Simulation summary

Q: What does optB88-vdW//rev-vdW-DF2 give for Cl-precovered Ir(111) (7.8 Cl per nm²) with adsorbed HCHO (A = 1.03 nm²) (remark: the same calculation in rev-vdW-DF2 missed its lab check on clean surfaces; the layer rearranges into a higher form than its reference, and a lower one may exist; an adsorbed state may be short-lived; the search may have missed a lower arrangement of the layer)?
A: The adsorption energy E_ads (negative = bound) is -0.40 eV and the adsorption energy difference from the bare surface (positive if weaker) is 0.64 eV.

Task: estimate the PBEsol on HSE06 geometries result for a defect pair of Sc substituting for Ga and a N interstitial in GaN (charge +1, spin 1, about Cs symmetry, nucleus: Ga with 4 N at 1.95 to 1.96 Å, 3.62 Å from the atom with the most spin).
Answer: ⁶⁹Ga quadrupolar coupling constant C_Q 1.63 MHz and spin-up minus spin-down electron count in the atom's Voronoi cell 0.001 electrons

Task: estimate the HSE06 on r²SCAN geometries result for an H atom (neighbours Zn at 1.70 Å (which has 3 O), Zn at 1.71 Å (3 O), Zn at 2.13 Å (5 O); nearest O at 2.60 and 2.72 Å) at interstitial H (charge -1; as H on metal; nearest metals Zn at 1.7 Å, Zn at 1.7 Å, Zn at 2.1 Å, In at 3.4 Å and Zn at 3.5 Å) in amorphous In-Zn oxide (In:Zn = 1:1) (remark: such values missed their lab check, which had only other elements; a learned potential made the glass; usually not the lowest form at this charge; includes a lasting rearrangement of the glass).
Answer: electric quadrupole coupling constant C_Q of the ²H nucleus -0.046 MHz and quadrupolar asymmetry 0.55

Task: estimate the HSE06 hybrid DFT result for a Mo interstitial defect in rutile GeO2 (remark: a lower state may be missing; less sure for a partly filled d or f shell; a charge may not be stable; an unsure finite-size correction; the host's gap may be too narrow; this method missed its lab check).
Answer: (5+/6+) CTL above the VBM 0.28 eV and (5+/6+) CTL below the CBM 3.49 eV

Task: estimate the HSE06 on r²SCAN geometries result for Si diffusing by the vacancy mechanism in IrO2 (P42/mnm, no. 136) (substitutional on the Ir site, paired with V_Ir) (remark: not checked against measurements; a hybrid on so coarse a k-mesh is unreliable in a metal; activation energies built on it missed their lab check).
Answer: migration energy for three-dimensional diffusion 4.77 eV

Q: What does HSEsol give for a defect pair of Ga substituting for Sn and Ta substituting for Sn in cassiterite (SnO2) (ground-state configuration in each charge state) (remark: the supercell may bias an open shell's anisotropy; not checked against measurements)?
A: The min eig(P_ij), elastic dipole tensor, q = +1, E_F − E_VBM = 0 (positive for expansion) is -13.8 eV, the middle principal elastic dipole moment at charge +1, Fermi level at VBM (sign convention: positive expands the crystal) is -10.3 eV and the P_1 in the +1 charge state for E_F = E_v (elastic dipole principal values ordered P_1 ≥ P_2 ≥ P_3, positive for dilatation of the crystal) is 0.4 eV.

Q: What does HSE06-D3(BJ) give for the band of the Si-O stretch of OH bonded to Si (mixed with the bend of OH bonded to Si; motion of the slab's own bonds; 6 modes per cell) at the reacting site before the step O-H* + SiMe3(NMe2) → O-SiMe3* + HNMe2 on α-cristobalite SiO2(101) with 4.9 single silanols per nm² (1.6 nm² cell)?
A: The ⟨d⟩ of the stretching bonds is 1.627 Å.

Q: What does r²SCAN+rVV10 give for a shorted BaTiO3-based FeCAP (P4mm phase, (001) orientation) with Al(001) electrodes (16 cation planes thick, ending in TiO2 below and BaO above, fcc Al strained to fit the film, started as one domain, polarized toward the top interface, polarity named as it started, at the interface that the polarization points away from) (remark: not checked against measurements; the film split into two opposed domains, so its polarization and field are only means; an electrode reconstructed)?
A: The interface distance d from the film's terminal cations to the electrode's first atomic layer is 2.11 Å, the electrode rumpling (first atomic layer) is 0.00 Å, the Bader charge per unit area of the electrode half nearer the interface is 6.26 e/nm², the average Bader charge of the film's outermost O atoms is -1.47 e and the maximum height of the film's O atoms above its outermost cation plane is 0.23 Å.

Task: estimate the optB86b-vdW on r²SCAN geometries result for Cd diffusing by the vacancy mechanism in V2AlC (P63/mmc, no. 194) (substitutional on the Al site, paired with V_Al) (remark: the same calculation in r2SCAN missed its lab check; diffusion in real samples may be far faster).
Answer: equilibrium-vacancy diffusion activation energy with μ_Al set to bulk Al 3.59 eV

Q: What does HSE06 on r²SCAN+rVV10 geometries give for a Pca2_1 ZrO2 (001) slab in vacuum (6 cation layers) (polar axis [001], 2 NH3 added to each side of the 27 Å² surface cell, positive and negative refer to the as-cut polarization) (remark: not checked against measurements; the lowest empty level may be a vacuum state; the film left that phase as it relaxed, and what it became depends on the search; sensitive to the arrangement of H; the k-mesh can miss a band edge)?
A: The P− surface electron affinity is 0.58 eV and the calculated band gap (counting any surface states) is 4.5 eV.

Task: estimate the r²SCAN+rVV10 result for an O atom (in C6H15O3Ti; bonded to C and Ti, and to Hf of the surface) of the adsorbed product of the step O-Ti(OiPr)3* + H2O → O-Ti(OH)(OiPr)2* + iPrOH (earlier: Ti(OiPr)4 binds at O-H and loses OiPr as iPrOH) on hydroxylated (-111) surface of monoclinic HfO2 with 2.3 terminal and 2.3 bridging OH groups per nm² (at a coverage of 0.76/nm²) (remark: the product may have lower forms).
Answer: interatomic distance between bonded O and C atoms 1.45 Å, interatomic distance between bonded O and Ti atoms 1.93 Å, adsorbate–substrate bond distance d(O–Hf) 2.24 Å and height above the topmost non-hydrogen atom of the adsorbate-free surface 0.4 Å

Task: estimate the rev-vdW-DF2//r²SCAN+rVV10 result for the ligand transfer F* + SnCl4 → Cl* + SnFCl3, which hands Cl to a top Al atom (originally bonded to 3 O and 3 F) on α-Al2O3(0001) slab with a fluorinated surface holding 15.3 F per nm² (cell area 1.37 nm²) (remark: not checked against measurements).
Answer: binding energy of the reactant on the surface before reaction (negative if bound) -0.31 eV and energy change of reaction at infinite separation of reactants and products, using the lowest-energy form of the surface found 1.43 eV

Task: estimate the DD-RSH-CAM result for Zn substituting for Al in InAl3As4 (P-43m, no. 215) (ordered phase of the alloy) (remark: this method missed its lab check).
Answer: most positive stable charge state 0.00 e and minimum stable charge state -1 e

Q: What does HSE06 on r²SCAN geometries give for an O atom (bonded to 2 Ga and 1 Zn; 3.47 Å from the defect) at interstitial H (charge +1; as a hydroxyl; nearest metals Ga at 2.4 Å, Zn at 2.6 Å, Ga at 2.7 Å, Zn at 2.9 Å and Ga at 3.1 Å) in amorphous Ga-Zn oxide (Ga:Zn = 1:1) (remark: such values missed their lab check; a learned potential made the glass)?
A: The ¹⁷O quadrupolar coupling constant C_Q is 4.70 MHz.

Task: estimate the rev-vdW-DF2 result for the I adatom on C-precovered, Al-terminated Al3Ta(110) (8.6 C/nm²) (A = 1.4 nm²) (remark: the surface itself rearranges; the layer rearranges into a lower form than its reference; the layer has a lower arrangement that the search missed; may include a further rebuilding of the surface).
Answer: ΔWF on adsorption -0.12 eV and highest harmonic vibrational frequency of the adsorbate 119 1/cm

Q: What does optB88-vdW//rev-vdW-DF2 give for AlCl3I(ads) → AlCl3(ads) + I(ads) on Al/Cu-terminated η2-CuAl(001) in the b < c < a axis setting (remark: this method puts whole depositions too far uphill)?
A: The reaction energy at infinite separation of the adsorbed species is -0.36 eV.